According to DFT-HSE06, CdHg3TeSe3 (space group Cm) has a computed band gap of 0.2 eV.